We ran DFT (r2SCAN) on a Zn atom (bonded to 4 O; 2.42 Å from the defect) at interstitial H (charge +1; as a hydroxyl; nearest metals Zn at 2.4 Å, Ga at 2.5 Å, In at 2.8 Å, In at 2.9 Å and Zn at 2.9 Å) in InGaZnO4 in the amorphous state (remark: such values missed their lab check; a learned potential made the glass; includes a lasting rearrangement of the glass) and found that its electric quadrupole interaction constant C_Q(⁶⁷Zn) is 18.7 MHz and its asymmetry ηQ of the quadrupole coupling tensor is 0.41.
We ran r2SCAN on r2SCAN+rVV10 geometries on an N atom (in C6H17HfN2Se; bonded to 2 C and Hf; one of 2 alike) of the adsorbed product of the step O-Hf(NEtMe)3* + H2Se → O-Hf(NEtMe)2(SeH)* + HNEtMe (earlier: Hf(NEtMe)4 binds at O-H and loses NEtMe as HNEtMe) on hydroxylated α-cristobalite SiO2(101) (single silanols, 4.9 OH/nm²) (adsorbed at a surface density of 0.61 × 10¹⁴ per cm²) (remark: the product may have lower forms) and found that its atoms-in-molecules (AIM) charge on N in the ground state is -1.27 e, its Bader atomic charge q(N) in the core-hole final state, hole charge counted is -1.19 e and its screening electrons gained by the adsorbate with the core hole (Bader count, which overstates charge transfer) is 0.12.